Calculated properties

| crystal | space group | method | remark | formation energy per atom [eV/atom] |
|---|---|---|---|---|
| Pt₆SbSn | #225 | mBEEF | - | -0.28 |
| Ga3AsSb2 | Imm2 | PET-MAD-S 1.6 (machine-learned potential) | - | -0.29 |
| Al₂IrV | #123 | SCAN | - | -0.64 |
| ordered ZnSe₀.₅Te₀.₅ | #115 | hybrid DFT (HSE06) | doubtful: it includes the strain energy of another functional's geometry | -0.72 |
| AsCl₅Fr₂O | #107 | DFT (r2SCAN) | - | -1.39 |
| AsCTi₂ | #194 | MS-PBEl | - | -0.95 |
| BaHfN₂ | #129 | optB88-vdW | - | -1.69 |
| AlNb₂V₃ | #166 | r²SCAN-L | doubtful: it includes the strain energy of another functional's geometry | -0.15 |
| LiAgB2S4 | I-4 | RPA@r²SCAN | - | -0.73 |
| AlCNbTi | #187 | hybrid DFT (HSE06) | doubtful: it includes the strain energy of another functional's geometry | -0.79 |
| ordered Cd₀.₂₅Zn₀.₇₅Te₀.₅Se₀.₅ | #38 | hybrid DFT (HSE06) | - | -0.69 |
| MnRh₄Ta₃ | #139 | MS1 | - | -0.49 |